Relaxed structures from a DFT study of one Ar atom in amorphous Sc2O3

They can include metastable forms, forms that only their symmetry keeps from distorting, and reference structures, such as a clean host or a free molecule. Many lattices were held, and may come from another functional. Learned potentials proposed many of the starting structures, and made any amorphous part.

A cell of the film with one added Ar (1 Ar, 63 O and 42 Sc atoms), relaxed in r2SCAN+rVV10:
106
Lattice="10.5868 -0.1743 -0.2127 -0.1764 10.6296 -0.2888 -0.2137 -0.2907 10.9899" pbc="T T T"
Sc 9.654 9.207 -0.309
O 0.948 10.013 -0.291
O 10.237 2.22 -0.21
O 2.217 1.673 -0.03
Sc 1.196 5.861 0.11
O 8.008 8.161 0.057
Sc 5.393 10.405 0.232
Sc 6.26 5.216 0.423
O 7.608 3.573 0.475
O 2.283 4.166 0.55
Sc 3.874 7.593 0.625
O 7.058 1.063 0.941
O 4.871 3.699 0.954
O 10.241 4.778 1.009
Sc 2.605 0.029 1.166
O 5.51 8.747 1.39
Sc 0.925 2.802 1.518
O 9.257 10.123 1.49
O 2.31 6.513 1.627
O 4.841 6.136 1.652
Sc 7.51 8.957 1.764
O 4.431 0.774 2.044
O 7.322 5.742 2.027
Sc 5.664 2.401 2.213
Sc 8.615 4.226 2.18
O 2.956 8.976 2.161
Sc 3.42 4.759 2.261
O 1.555 0.98 2.635
Sc 8.437 1.167 2.611
O 9.904 2.608 2.69
O 0.251 8.299 3.06
O 1.867 3.682 3.232
Sc 5.901 6.716 3.242
Sc 4.52 9.846 3.166
O 6.869 -0.199 3.329
O 7.313 2.881 3.314
Sc 0.15 10.246 3.303
Sc 2.115 7.447 3.405
O 7.75 7.915 3.38
O 4.483 3.311 3.566
Sc 9.572 6.882 3.781
O 9.075 4.915 4.038
O 3.801 5.981 3.997
Sc 2.844 1.994 4.135
O 9.216 0.19 4.22
O 5.195 8.353 4.271
Sc 0.288 3.93 4.531
O 0.826 6.091 4.464
Sc 7.504 9.459 4.738
O 3.43 0.138 4.798
O 6.387 5.734 4.982
Sc 7.634 3.93 5.089
O 1.153 2.064 5.3
Sc 4.542 4.591 5.257
O 2.508 8.044 5.364
Ar 6.084 1.07 5.521
O 9.025 7.74 5.482
O 0.447 10.004 5.468
O 9.148 2.772 5.687
Sc 10.064 0.971 5.879
O 3.582 2.955 5.954
Sc 4.457 7.684 6.081
Sc 2.338 9.985 6.19
Sc 1.576 6.337 6.295
Sc 7.422 6.898 6.445
O 6.431 8.711 6.428
O 8.576 10.29 6.431
O 6.075 3.633 6.506
O 0.857 4.406 6.595
O 3.527 5.86 6.748
Sc 10.045 8.86 6.85
O 8.507 5.166 7.015
Sc 1.982 2.763 7.14
Sc 9.775 3.521 7.481
O 3.578 8.796 7.506
Sc 4.817 2.403 7.587
O 3.334 0.966 7.688
O 0.492 7.308 7.704
O 5.902 6.294 7.775
O 0.265 1.944 7.955
Sc 7.346 9.929 7.971
O 8.311 7.864 8.139
O 1.026 9.886 8.072
Sc 6.938 4.471 8.209
O 6.148 0.881 8.259
O 3.134 3.623 8.622
Sc 4.257 10.292 8.594
O 8.157 2.878 8.721
Sc 3.956 5.558 8.733
Sc 9.542 6.303 8.695
O 8.975 10.216 9.194
O 5.514 3.56 9.328
Sc 1.605 8.369 9.338
O -0.113 4.73 9.37
O 5.953 9.295 9.419
Sc 6.661 7.348 9.505
Sc 0.373 0.788 9.731
O 7.799 5.495 9.756
O 2.533 6.525 9.854
Sc 6.649 1.904 10.083
O 5.089 6.363 10.255
O 4.721 1.123 10.352
Sc 9.11 3.643 10.379
O -0.031 7.338 10.378
O 3.36 9.235 10.393
Sc 3.388 2.73 10.477

A cell of the film with one added Ar (1 Ar, 63 O and 42 Sc atoms), relaxed in r2SCAN+rVV10:
106
Lattice="10.5868 -0.1743 -0.2127 -0.1764 10.6296 -0.2888 -0.2137 -0.2907 10.9899" pbc="T T T"
O 10.255 2.047 -0.257
O 1.215 9.718 -0.253
O -0.105 7.255 -0.171
Sc 1.295 5.726 0.056
Ar 7.94 8.156 0.205
Sc 5.752 10.384 0.229
Sc 6.266 5.308 0.325
O 7.724 3.374 0.45
O 2.445 4.106 0.598
Sc 3.89 7.604 0.619
O 10.344 4.561 0.86
Sc -0.075 8.869 0.898
O 5.014 3.683 1.009
Sc 2.839 0.045 1.112
Sc 8.863 1.348 1.105
Sc 1.021 2.858 1.462
O 9.338 10.172 1.519
O 2.336 6.492 1.616
O 4.949 6.23 1.675
O 7.085 0.831 1.899
O 7.512 5.979 1.88
O 5.876 8.986 1.875
O 4.493 0.764 2.029
Sc 8.623 4.314 2.153
O 3.03 8.954 2.169
Sc 3.537 4.782 2.284
Sc 5.736 2.391 2.4
O 1.619 0.985 2.531
O 9.874 2.56 2.473
Sc 7.597 9.965 2.777
O 0.28 8.502 2.913
O 7.233 3.308 3.226
O 1.829 3.712 3.186
Sc 6.07 6.982 3.215
Sc 4.469 9.929 3.257
Sc 2.219 7.418 3.433
O 4.415 3.32 3.612
Sc 0.288 -0.02 3.769
Sc 9.688 6.97 3.785
Sc 2.709 2.067 4.04
O 9.126 4.988 3.991
O 3.799 6.039 4.056
O 7.721 8.142 4.074
O 9.05 0.194 4.257
O 0.864 6.124 4.285
Sc 0.199 3.83 4.468
O 5.06 8.441 4.485
O 6.156 0.413 4.565
O 3.483 0.325 4.948
O 6.395 5.731 4.884
Sc 7.6 3.932 5.008
O 0.936 1.88 5.075
Sc 4.492 4.589 5.323
O 2.359 8.059 5.42
O 9.117 2.741 5.612
Sc 6.678 9.67 5.554
O 0.353 10.03 5.557
O 9.703 7.251 5.709
O 3.41 2.952 5.846
Sc 9.845 0.89 5.962
Sc 4.937 1.475 6.14
Sc 7.699 6.864 6.074
Sc 4.279 7.457 6.123
O 6.021 3.286 6.249
Sc 2.255 9.955 6.222
Sc 1.223 6.383 6.277
O 0.764 4.341 6.469
O 8.431 10.088 6.549
O 3.151 5.776 6.769
O 6.194 8.148 6.771
O 8.338 5.063 6.909
Sc 10.057 8.824 7.096
Sc 2.046 2.712 7.246
Sc 9.743 3.547 7.349
O 6.063 0.282 7.471
O 5.498 5.861 7.538
O 3.428 0.95 7.565
O 3.503 8.663 7.653
O 0.215 1.905 7.938
Sc 6.718 4.294 7.979
O 8.262 7.716 8.026
O 1.221 9.925 8.034
O 0.55 7.327 8.059
Sc 7.615 9.96 8.453
Sc 4.404 10.271 8.471
O 8.026 2.811 8.626
Sc 3.797 5.374 8.73
O 2.744 3.659 8.826
Sc 6.342 7.217 8.8
Sc 9.441 6.318 8.875
O 9.484 9.772 8.972
Sc 1.976 8.376 9.171
O -0.179 4.699 9.274
O 5.333 3.752 9.429
O 5.969 9.113 9.364
O 7.6 5.47 9.598
Sc 0.534 0.63 9.666
Sc 6.548 2.114 9.92
O 2.517 6.532 9.946
O 5.064 6.445 10.175
O 4.877 1.033 10.271
Sc 9.149 3.539 10.258
O 7.504 0.456 10.432
Sc 3.527 2.696 10.448
O 3.628 9.188 10.501
O 2.097 1.316 10.871

A cell of the film with one added Ar (1 Ar, 63 O and 42 Sc atoms), relaxed in r2SCAN+rVV10:
106
Lattice="10.5868 -0.1743 -0.2127 -0.1764 10.6296 -0.2888 -0.2137 -0.2907 10.9899" pbc="T T T"
Sc 1.405 5.831 -0.095
O 7.97 7.884 -0.133
O 10.115 2.106 0.012
Sc 6.771 5.952 0.231
Sc 5.456 10.347 0.285
Sc 4.037 7.553 0.537
O 2.433 4.212 0.56
O 7.646 4.019 0.652
O 10.208 5.058 0.907
Sc 9.484 6.981 1.043
O 9.735 10.085 1.021
Sc 2.554 0.028 1.062
O 7.042 1.204 1.147
O 4.931 3.27 1.104
Sc 1.084 2.902 1.469
O 2.501 6.574 1.546
O 5.23 6.066 1.589
O 5.076 8.816 1.665
Sc 9.049 1.209 1.826
O 4.364 0.66 1.973
Sc 3.727 4.707 2.207
O 7.928 6.305 2.204
Sc 8.569 4.304 2.393
Ar 7.523 9.337 2.389
O 1.531 1.15 2.51
O 2.301 9.28 2.513
O 10.023 2.913 2.557
Sc 5.732 2.09 2.71
O -0.112 8.006 2.822
Sc 0.278 10.051 3.016
O 1.964 3.831 3.144
Sc 4.194 9.921 3.237
O 7.35 3.048 3.35
Sc 5.937 6.923 3.384
Sc 2.07 7.324 3.371
O 9.504 0.488 3.643
O 4.49 3.304 3.685
O 3.915 6.097 3.914
Sc 2.619 2.123 4.06
Sc 9.41 6.855 4.06
O 9.086 4.862 4.278
O 5.892 0.606 4.404
O 0.846 6.085 4.381
Sc 0.373 4.059 4.456
O 5.051 8.519 4.452
O 7.606 7.843 4.588
O 6.335 5.591 4.932
O 3.331 0.395 4.952
Sc 7.557 3.779 5.197
O 0.996 2.197 5.251
Sc 4.488 4.654 5.323
Sc 6.651 9.644 5.314
O 0.287 9.9 5.274
O 2.38 8.075 5.361
Sc 9.937 0.869 5.488
O 3.382 3.062 5.822
Sc 4.852 1.565 6.017
O 8.821 2.465 5.971
O 9.678 7.086 5.965
Sc 4.256 7.643 6.175
Sc 2.132 9.998 6.167
Sc 1.305 6.448 6.341
Sc 7.451 6.759 6.324
O 8.395 10.256 6.309
O 5.938 3.333 6.426
O 0.753 4.464 6.569
O 3.359 5.888 6.757
O 6.155 8.327 6.836
Sc 9.883 8.885 6.933
O 8.364 4.917 7.06
O 5.985 0.36 7.188
Sc 2.094 2.773 7.25
Sc 9.857 3.451 7.352
O 3.342 1.021 7.534
O 3.438 8.846 7.614
O 5.871 6.005 7.719
O 0.983 9.97 7.876
O 0.311 1.96 7.987
O 0.66 7.349 8.035
O 8.435 7.782 8.139
Sc 6.745 4.21 8.204
Sc 7.693 0.423 8.347
Sc 4.617 -0.171 8.638
Sc 9.549 6.165 8.585
O 2.869 3.803 8.766
Sc 4.032 5.502 8.756
Sc 6.567 7.774 8.966
O 7.694 2.414 9.073
Sc 1.936 8.484 9.116
O 9.323 -0.374 9.16
O 6.261 9.77 9.335
O -0.126 4.566 9.369
Sc 0.495 0.788 9.636
O 7.925 5.257 9.632
O 5.336 4.051 9.71
O 2.621 6.579 9.85
O 4.778 1.132 10.147
O 5.221 6.79 10.114
Sc 9.37 8.877 10.281
Sc 3.439 2.761 10.404
Sc 9.057 3.592 10.395
O 3.493 9.249 10.442
O 0.814 9.603 10.414
O -0.224 7.148 10.564
Sc 6.222 2.412 10.767
O 1.994 1.421 10.892

A cell of the film with one added Ar (1 Ar, 63 O and 42 Sc atoms), relaxed in r2SCAN+rVV10:
106
Lattice="10.5868 -0.1743 -0.2127 -0.1764 10.6296 -0.2888 -0.2137 -0.2907 10.9899" pbc="T T T"
O 3.456 9.306 -0.153
O 2.139 1.667 -0.018
Sc 6.257 2.724 -0.005
O 7.824 7.884 -0.004
O 10.064 2.02 0.055
Sc 1.324 5.858 0.114
Sc 7.006 5.988 0.391
Sc 5.299 10.297 0.421
Sc 4.123 7.439 0.548
O 7.702 3.94 0.65
O 2.469 4.191 0.564
O 9.033 10.029 0.787
O 10.407 4.663 0.953
Sc 2.448 0.007 1.17
O 4.847 3.203 1.184
O 6.888 1.119 1.45
Sc 1 2.951 1.477
O 2.592 6.546 1.629
O 5.293 5.98 1.661
O 5.421 8.737 1.814
Sc 8.962 1.197 1.874
Sc 8.211 8.574 1.919
O 4.233 0.639 2.166
Sc 3.744 4.661 2.221
O 7.945 6.33 2.262
Sc 8.71 4.316 2.352
O 1.406 1.052 2.603
O 10.121 8.107 2.561
O 10.016 2.776 2.74
O 2.34 9.171 2.709
Sc 5.759 2.015 2.897
O 1.999 3.795 3.154
Sc 0.469 9.942 3.277
O 7.374 3.106 3.354
Sc 5.917 6.951 3.353
Sc 4.194 9.883 3.364
O 9.361 0.124 3.527
Sc 2.324 7.233 3.519
O 4.506 3.302 3.747
Sc 9.413 6.831 3.923
O 7.538 8.26 3.884
Sc 2.674 2.07 4.049
O 3.944 6.024 3.975
O 9.185 4.825 4.265
O 0.85 6.197 4.389
O 5.925 0.585 4.488
Sc 0.465 4.082 4.462
O 4.996 8.469 4.555
O 3.372 0.381 5.047
O 6.463 5.692 4.952
Sc 9.951 0.891 5.234
O 1.024 2.201 5.224
Sc 7.631 3.829 5.185
Sc 6.72 9.616 5.182
O 0.435 9.998 5.343
Sc 4.571 4.614 5.374
O 2.475 8.023 5.488
O 9.282 7.373 5.776
O 3.419 3.032 5.863
O 8.518 10.227 5.996
Sc 4.888 1.568 6.132
O 8.741 2.311 6.053
Sc 4.38 7.608 6.348
O 6.006 3.359 6.396
Sc 1.482 6.376 6.374
Sc 7.484 6.746 6.414
Sc 2.254 9.937 6.351
O 0.791 4.431 6.548
O 3.423 5.806 6.813
O 6.291 8.359 6.784
Sc 9.906 8.931 6.943
O 8.427 4.96 7.014
Sc 2.072 2.688 7.231
O 6.218 0.497 7.318
Sc 9.86 3.442 7.416
O 3.444 0.982 7.59
Sc 8.175 0.909 7.684
O 5.849 6.011 7.719
O 3.54 8.818 7.727
O 0.6 7.35 7.835
O 0.268 1.882 7.964
O 1.094 9.892 8.03
Sc 6.816 4.222 8.233
O 8.453 7.72 8.294
Sc 9.632 6.125 8.618
O 9.21 10.15 8.553
Sc 4.817 -0.226 8.667
O 8.221 2.736 8.667
O 2.812 3.686 8.766
Sc 4.003 5.349 8.817
Sc 6.522 7.575 9.083
O -0.053 4.555 9.376
Sc 1.754 8.337 9.352
O 5.335 3.725 9.567
O 5.684 9.221 9.639
Sc 0.456 0.705 9.668
O 7.927 5.282 9.651
O 2.635 6.472 9.886
Ar 7.524 0.579 10.077
O 5.244 6.444 10.193
Sc 9.299 8.669 10.174
O 4.706 0.975 10.298
Sc 3.343 2.65 10.398
Sc 9.125 3.571 10.376
O -0.037 7.176 10.392
O 0.622 9.635 10.587

A cell of the film (63 O and 42 Sc atoms), relaxed in r2SCAN+rVV10:
105
Lattice="10.5868 -0.1743 -0.2127 -0.1764 10.6296 -0.2888 -0.2137 -0.2907 10.9899" pbc="T T T"
Sc 9.631 9.208 -0.298
O 0.926 10.013 -0.289
O 10.255 2.23 -0.209
O 2.23 1.662 -0.037
Sc 1.206 5.855 0.101
O 7.965 8.185 0.108
Sc 5.354 10.407 0.215
Sc 6.273 5.21 0.434
O 7.605 3.533 0.466
O 2.296 4.159 0.548
Sc 3.873 7.602 0.637
O 4.886 3.691 0.948
O 7.06 0.981 1.015
O 10.247 4.778 1
Sc 2.589 0.018 1.181
O 5.498 8.794 1.432
Sc 0.942 2.798 1.519
O 9.254 10.162 1.495
O 2.324 6.515 1.617
O 4.86 6.145 1.657
Sc 7.477 9.086 1.765
O 4.404 0.781 2.03
O 7.349 5.745 2.028
Sc 5.663 2.377 2.225
Sc 8.63 4.224 2.172
O 2.941 8.991 2.186
Sc 3.433 4.758 2.257
O 1.561 0.977 2.656
Sc 8.437 1.21 2.682
O 9.914 2.611 2.694
O 0.236 8.291 3.031
O 1.877 3.684 3.232
Sc 5.925 6.743 3.232
Sc 4.527 9.888 3.21
O 7.315 2.904 3.304
Sc 0.135 10.235 3.284
Sc 2.104 7.45 3.395
O 7.737 7.996 3.351
O 6.767 -0.059 3.536
O 4.488 3.315 3.561
Sc 9.537 6.885 3.738
O 9.087 4.912 4.024
O 3.799 5.978 3.998
O 9.216 0.18 4.229
Sc 2.862 2.007 4.151
O 5.187 8.349 4.27
Sc 0.298 3.936 4.535
O 0.816 6.102 4.453
Sc 7.454 9.498 4.764
O 3.536 0.199 4.879
O 6.4 5.733 4.974
Sc 7.647 3.911 5.077
Sc 4.56 4.591 5.242
O 1.172 2.062 5.316
O 2.503 8.063 5.349
O 0.462 9.996 5.441
O 9.018 7.695 5.468
O 9.176 2.767 5.67
Sc 10.085 0.965 5.883
O 3.583 2.977 5.958
Sc 4.44 7.688 6.062
Sc 2.341 10.002 6.196
Sc 1.575 6.337 6.278
O 6.121 3.539 6.445
Sc 7.416 6.884 6.445
O 6.418 8.693 6.437
O 8.593 10.273 6.434
O 0.86 4.412 6.593
O 3.527 5.87 6.738
Sc 10.056 8.829 6.798
O 8.504 5.15 7.016
Sc 1.998 2.775 7.165
Sc 4.862 2.34 7.51
Sc 9.783 3.517 7.472
O 3.553 8.792 7.505
O 3.308 0.979 7.719
O 0.494 7.296 7.699
O 5.907 6.256 7.779
O 0.268 1.945 7.957
Sc 7.351 9.905 7.963
O 6.136 0.832 8.137
O 0.992 9.881 8.064
Sc 6.933 4.442 8.193
O 8.31 7.859 8.15
O 3.111 3.665 8.648
Sc 4.266 10.281 8.568
O 8.166 2.854 8.72
Sc 3.936 5.57 8.727
Sc 9.546 6.296 8.687
O 5.528 3.476 9.273
Sc 1.588 8.373 9.338
O -0.113 4.726 9.365
O 5.948 9.288 9.411
O 9.101 -0.383 9.529
Sc 6.664 7.333 9.518
Sc 0.36 0.783 9.733
O 7.786 5.476 9.758
O 2.526 6.543 9.86
Sc 6.686 1.874 10.056
O 4.767 1.111 10.324
O 5.087 6.351 10.26
Sc 9.116 3.639 10.375
O -0.049 7.335 10.378
O 3.344 9.23 10.396
Sc 3.406 2.716 10.461

A cell of the film (63 O and 42 Sc atoms), relaxed in r2SCAN+rVV10:
105
Lattice="10.5868 -0.1743 -0.2127 -0.1764 10.6296 -0.2888 -0.2137 -0.2907 10.9899" pbc="T T T"
O 2.183 1.686 -0.069
O 7.805 7.975 -0.042
O 10.061 1.982 0.063
Sc 1.326 5.862 0.117
Sc 6.957 6.022 0.306
Sc 5.493 10.345 0.295
Sc 4.114 7.517 0.543
O 7.681 4.013 0.642
O 2.482 4.202 0.585
O 10.387 4.655 0.891
O 9.225 10.006 1.014
Sc 2.564 0.024 1.128
O 4.948 3.249 1.107
O 7.016 1.185 1.173
Sc 1.016 2.961 1.472
O 5.253 6.05 1.594
O 2.57 6.578 1.611
O 5.585 8.801 1.744
Sc 8.969 1.249 1.908
Sc 8.127 8.55 1.936
O 4.391 0.613 2.013
Sc 3.758 4.675 2.196
O 7.893 6.393 2.201
Sc 8.726 4.389 2.288
O 1.477 1.09 2.542
O 10.132 8.104 2.582
O 2.393 9.216 2.611
Sc 5.769 2.101 2.707
O 10.03 2.83 2.682
O 7.416 3.079 3.244
O 1.976 3.82 3.178
Sc 0.334 10.042 3.182
Sc 5.916 6.964 3.338
Sc 4.268 9.929 3.294
Sc 2.269 7.282 3.478
O 9.336 0.27 3.682
O 4.522 3.293 3.7
O 3.937 6.06 3.94
O 7.556 8.273 3.927
Sc 9.426 6.875 3.952
Sc 2.628 2.097 4.065
O 9.137 4.888 4.211
O 5.957 0.613 4.408
O 0.838 6.193 4.395
Sc 0.381 4.032 4.481
O 5.015 8.507 4.516
O 6.433 5.696 4.918
O 3.382 0.376 4.982
Sc 7.612 3.81 5.094
O 1.013 2.146 5.243
Sc 6.732 9.68 5.217
Sc 4.55 4.621 5.338
O 0.368 9.937 5.315
Sc 9.918 0.851 5.487
O 2.469 8.042 5.459
O 8.92 2.534 5.826
O 3.407 3.048 5.841
O 9.28 7.363 5.818
Sc 4.881 1.556 6.03
Sc 4.362 7.63 6.285
Sc 2.165 9.944 6.256
O 8.41 10.296 6.337
O 5.999 3.346 6.353
Sc 1.473 6.376 6.355
Sc 7.469 6.69 6.402
O 0.793 4.428 6.551
O 3.43 5.833 6.777
O 6.295 8.325 6.773
O 8.396 4.895 7.045
Sc 9.838 8.881 7.037
O 5.989 0.368 7.22
Sc 2.093 2.698 7.254
Sc 9.883 3.416 7.333
O 3.337 0.979 7.543
O 5.873 6.003 7.721
O 3.5 8.765 7.749
O 0.602 7.313 7.86
O 0.273 1.877 7.987
O 1.016 9.886 7.994
Sc 6.765 4.174 8.197
O 8.455 7.7 8.271
Sc 7.697 0.349 8.398
Sc 4.62 -0.178 8.65
Sc 9.596 6.08 8.653
O 2.838 3.737 8.758
Sc 4.025 5.428 8.803
O 9.149 10.098 8.892
O 7.7 2.361 9.049
Sc 6.551 7.743 8.993
O -0.126 4.474 9.344
Sc 1.813 8.349 9.26
O 6.221 9.73 9.334
O 5.302 3.91 9.606
O 7.917 5.226 9.622
Sc 0.447 0.715 9.708
O 2.64 6.511 9.909
O 5.248 6.692 10.13
O 4.761 1.071 10.203
Sc 9.381 8.655 10.342
Sc 3.408 2.722 10.41
Sc 9.088 3.5 10.37
O -0.081 7.114 10.43
O 3.474 9.123 10.633
O 0.758 9.585 10.588
Sc 6.206 2.423 10.763

A cell of the film with one added Ar (1 Ar, 63 O and 42 Sc atoms), relaxed in r2SCAN+rVV10:
106
Lattice="10.6758 -0.2415 -0.0293 -0.237 10.7032 0.0977 -0.0267 0.1003 10.9111" pbc="T T T"
Sc 8.217 1.524 0.206
Sc 3.314 2.134 0.155
Sc 6.345 4.082 0.176
Sc 9 8.563 0.167
O 9.516 10.408 0.416
Sc 5.542 10.09 0.513
Sc 9.054 5.563 0.638
O 2.557 3.865 0.847
O 1.487 1.099 0.893
O 2.197 7.036 1.004
Sc 6.159 7.106 0.965
O 8.144 3.647 1.06
Sc 3.535 5.576 1.341
Sc 2.565 10.207 1.43
O 0.006 4.885 1.466
O 7.283 8.803 1.494
O 6.504 0.958 1.555
O 9.788 7.282 1.651
O 3.688 1.641 2.139
O 5.48 3.913 2.125
O 7.503 6.038 2.144
O 8.972 1.294 2.182
O 4.302 9.407 2.161
Sc 0.038 0.456 2.328
Sc 9.559 3.168 2.425
Sc 0.901 6.626 2.547
O 4.904 6.632 2.507
Sc 2.381 3.116 2.786
Sc 5.415 2.05 3.046
O 2.293 5.171 2.951
Sc 7.438 10.471 3.022
O 1.526 10.257 3.141
O 0.573 2.415 3.242
Sc 8.571 7.601 3.161
O 9.179 9.547 3.341
Sc 6.125 5.308 3.555
Sc 4.305 8.181 3.746
O 2.262 7.451 3.992
O 10.176 6.764 4.142
O 6.877 1.061 4.249
O 9.055 3.653 4.272
O 3.45 3.56 4.438
O 6.343 9.04 4.391
O 4.39 1.13 4.844
O 7.6 6.358 4.819
Sc 2.833 5.46 4.895
Sc 2.317 10.684 4.918
O 6.104 3.707 4.974
Sc 0.251 2.946 5.238
O 4.813 6.338 5.208
O 0.793 4.913 5.323
Sc 9.322 5.319 5.412
Sc 7.762 2.41 5.522
Sc 0.864 7.728 5.494
O 3.795 9.27 5.489
O 9.485 1.414 5.642
Sc 5.51 10.554 5.699
O 1.599 1.539 5.771
O 0.849 9.637 5.806
Sc 4.393 2.814 6.019
Sc 7.313 8.133 6.002
O 2.29 6.706 6.548
Sc 10.494 0.028 6.617
Sc 6.325 5.178 6.62
O 8.561 9.502 6.576
O 8.222 4.041 6.831
Sc 3.939 7.756 6.942
O 6.735 1.144 6.983
O 10.261 6.308 6.962
O 2.946 4.062 7.121
O 5.899 8.943 7.303
O 0.286 3.331 7.424
O 7.467 6.665 7.449
Sc 1.128 5.214 7.452
O 5.448 3.7 7.62
Sc 2.061 2.242 7.68
O 3.965 1.3 7.753
O 4.945 6.279 7.976
Ar -0.009 8.864 8.242
Sc 7.6 10.339 8.249
O 1.366 0.446 8.255
O 9.443 0.803 8.419
Sc 9.162 3.012 8.496
O 2.984 8.433 8.572
Sc 5.794 1.951 8.737
Sc 9.095 6.484 8.662
Sc 4.003 4.765 8.887
Sc 6.258 7.528 8.969
Sc 2.861 10.321 9.031
O 8.051 8.599 9.284
O 9.851 4.745 9.369
O 2.011 5.567 9.351
O 1.893 2.646 9.633
O 7.395 2.955 9.624
O 6.851 0.417 9.813
Sc 0.419 0.966 10.044
O 4.78 3.171 10.095
Sc 1.644 7.628 10.087
O 10.243 7.101 10.228
O 7.448 6.248 10.339
O 10.032 2.422 10.464
Sc 0.815 4.177 10.545
O 5.369 8.432 10.477
O 4.057 0.361 10.586
O 1.602 9.61 10.588
O 4.91 5.7 10.77

A cell of the film with one added Ar (1 Ar, 63 O and 42 Sc atoms), relaxed in r2SCAN+rVV10:
106
Lattice="10.6758 -0.2415 -0.0293 -0.237 10.7032 0.0977 -0.0267 0.1003 10.9111" pbc="T T T"
Sc 3.26 2.166 0.065
Sc 8.176 1.442 0.208
Sc 6.202 4.011 0.279
Sc 5.456 10.141 0.417
Sc 8.862 5.257 0.578
O 1.639 1.043 0.668
O 2.522 3.82 0.89
O 1.956 6.656 0.859
Sc 6.122 7.09 0.896
O 7.997 3.404 1.236
Sc 3.51 5.513 1.378
O 9.617 6.935 1.382
O 6.567 0.881 1.548
O 10.563 4.456 1.495
O 7.376 8.67 1.553
Sc 2.594 10.449 1.72
Ar 0.345 9.23 1.859
O 3.792 1.604 2.018
O 7.33 5.837 2.057
O 5.286 3.884 2.152
O 4.349 9.494 2.173
O 9.162 0.926 2.368
Sc 9.559 2.932 2.474
Sc 0.794 6.373 2.476
O 4.851 6.663 2.483
Sc 2.408 2.989 2.819
O 2.273 5.069 2.982
Sc 8.486 7.358 3.011
Sc 7.357 10.282 3.009
Sc 5.466 1.998 3.073
O 1.894 0.114 3.383
O 0.592 2.471 3.413
Sc 6.024 5.261 3.556
Sc 10.495 0.161 3.719
Sc 4.27 8.203 3.699
O 2.232 7.479 3.859
O 8.89 9.225 3.862
O 10.158 6.688 4.024
O 6.925 0.986 4.244
O 9.097 3.584 4.331
O 6.221 9.005 4.407
O 3.406 3.485 4.484
O 7.592 6.318 4.72
O 4.438 1.126 4.809
O 6.155 3.603 4.923
Sc 2.835 5.416 4.881
Sc 2.655 0.069 5.152
O 4.813 6.201 5.174
Sc 0.251 3.036 5.341
O 0.775 4.983 5.325
O 9.615 1.156 5.354
Sc 9.311 5.33 5.414
Sc 0.861 7.739 5.388
Sc 7.794 2.327 5.533
O 3.778 9.25 5.507
O 0.683 9.68 5.702
Sc 5.521 10.509 5.706
O 1.503 1.546 5.936
Sc 7.515 8.212 5.867
Sc 4.429 2.803 6.046
O 2.324 6.744 6.447
Sc 6.366 5.187 6.6
Sc 10.536 -0.011 6.829
O 8.227 4.024 6.809
O 8.723 9.453 6.785
O 10.319 6.48 6.895
Sc 3.989 7.747 6.89
O 6.705 1.136 6.976
O 2.929 4.08 7.1
O 6.001 8.965 7.217
O 7.566 6.704 7.329
Sc 1.162 5.323 7.433
O 0.232 3.477 7.452
O 3.884 1.332 7.603
O 5.461 3.708 7.599
Sc 2.029 2.306 7.734
O 5.016 6.298 7.939
O 9.364 1.082 8.252
Sc 7.62 10.413 8.255
O 1.306 0.388 8.421
O 2.983 8.507 8.406
Sc 9.107 3.19 8.585
Sc 9.237 6.828 8.583
Sc 5.704 1.911 8.81
Sc 4.024 4.811 8.834
Sc 6.331 7.563 8.883
Sc 2.883 10.332 9.084
O 8.046 8.615 9.198
O 2.075 5.627 9.265
O 9.839 5.033 9.5
O 1.822 2.814 9.606
O 7.331 2.988 9.687
O 6.888 0.432 9.794
O -0.155 8.08 9.784
O 4.723 3.275 10.042
Sc 1.803 7.709 10.001
Sc 0.301 1.14 10.091
O 4.35 0.676 10.228
O 7.477 6.361 10.307
O 5.418 8.472 10.412
O 9.974 2.585 10.502
Sc 0.858 4.35 10.589
O 4.899 5.712 10.796
O 2.325 9.455 10.808
Sc 8.966 8.656 10.939
O 9.2 10.583 10.916
